At the r2SCAN-D4//ωB97X-D3(BJ) level, the gas-phase dissociation AsH(OiPr)2 → AsH(OiPr) + OiPr (remark: not checked against measurements) shows a BDE at 0 K of 2.94 eV.

According to B2GP-PLYP-D3(BJ)//ωB97X-D3(BJ), the gas-phase dissociation MgCp(OtBu) → Mg(OtBu) + Cp (remark: not checked against measurements) has a BDE at 0 K of 3.54 eV.

At the r2SCAN-D4//ωB97X-D3(BJ) level, the gas-phase dissociation As(NEtMe)2(OH) → As(NEtMe)(OH) + NEtMe (remark: not checked against measurements) shows a BDE at 0 K of 2.29 eV.

According to ωB97M-V//ωB97X-D3(BJ), the gas-phase dissociation BMe2(hfac) → BMe(hfac) + CH3 (hfac: hexafluoroacetylacetonato) (remark: not checked against measurements) has a BDE at 0 K of 1.68 eV.